the step in which adsorbed RhCl(CO)2 and adsorbed Si react to give adsorbed Rh(CO)2 and adsorbed SiCl on Rh(211) was studied in rev-vdW-DF2 (remark: this method puts whole depositions too far uphill), where its reaction energy with each species adsorbed separately equals -0.12 eV. Within RPBE//rev-vdW-DF2, the reaction NH2NH* → NHNH* + H* on Ru(10-11) (remark: not checked against measurements) is found to have a reaction energy with each species adsorbed separately of -0.54 eV. Within r2SCAN+rVV10, the reaction Ru(EtCp)(dmpd) → Ru(EtCp)* + dmpd* (Ru(EtCp)(dmpd) = (2,4-dimethylpentadienyl)(ethylcyclopentadienyl)ruthenium) at a full inhibitor layer of bis(dimethylamino)dimethylsilane (bound by SiMe2(NMe2)2 → SiC4H12N* + C2H6N*; 1.1 per nm²), less one molecule per cell, on clean TiN (100) facet (1.78 nm² supercell) (remark: not checked against measurements) is found to have a reaction energy to the adsorbed products, relative to the separated reactants of -1.30 eV. Within HSE06-D3(BJ)//r2SCAN+rVV10 with a CCSD(T) cluster correction, the etch step H(g) → H (on the site's own Si), with the surface's Ge-Si parted (the first reaction of H• near the Si-Si dimer bond of (*Ge)2(*SiH)SiH; Ge in place of two of the site's Si neighbours) on dimer-reconstructed Si(100)-(2×1) surface with each dimer atom capped by one H (1.18 nm² surface cell) (remark: not checked against measurements) is found to have an energy change from the separated reactants to the product of -1.07 eV. The reaction Al-O + H2 → Al-H + H-O of one molecule with one Al-O bond in amorphous-phase Al2O3 (mean from a sample of 3 typical bonds) was studied in PBE0-D3(BJ) on r2SCAN+rVV10 geometries (remark: the same calculation in r2SCAN+rVV10 missed its lab check on reaction energies; a learned potential made the glass; the search is unsure in glasses with a metal; many such bonds gave no path; at some sites the attacked bond doesn't fully break), where its energy of the product minus that of the free molecule plus the empty glass equals 1.63 eV. Within RPBE//rev-vdW-DF2, the elementary step MoO2I2* + * → MoO2I* + I* on Mo(110) (remark: this method puts whole depositions too far uphill; a bond is so stretched that an adsorbate may be little more than its pieces) is found to have a reaction energy with each species adsorbed separately of -0.38 eV. The reaction Ru(C6H6)(chd) → Ru(C6H6)* + chd (Ru(C6H6)(chd) = (benzene)(1,3-cyclohexadiene)ruthenium) on amorphous Si3N4 film surface with NH2 and NH site densities of 4.3 and 4.3 nm⁻², respectively (1.16 nm² supercell) was studied in r2SCAN+rVV10 (remark: not checked against measurements; its edge-sharing tetrahedra may be unusually reactive; one patch of a glass that a learned potential made; the slab has a lower form), where its reaction energy between isolated reactants and isolated products equals 1.78 eV. Within r2SCAN+rVV10, the reaction MoO2Cl2 → MoOCl2* + O* (dissociative adsorption) on bare Pt(111) surface (1.07 nm² surface cell) (remark: not checked against measurements; its electronic state is in doubt) is found to have a ΔE_rxn from the separated reactants to the product, at the most favourable site found of -0.95 eV.